amorphous InGaZnO4 with 6.9 OH groups/nm², surface O atom (bonded to 2 H and Zn; donating an H bond to Cl, donating an H bond to O; 0.2 Å below the adsorbate-free surface's top heavy atom) beside reacted HCl (split into Cl (on In) and H (on O)), surface concentration Γ = 0.86 nm⁻²; r2SCAN on r2SCAN+rVV10 geometries (remark: one small patch, and a learned potential made the glass; the surface is metastable, as it has a lower form; other products may be lower); Bader atomic charge q(O) in the electronic ground state -1.36 e; Bader charge of O with the core hole (hole charge included) -1.10 e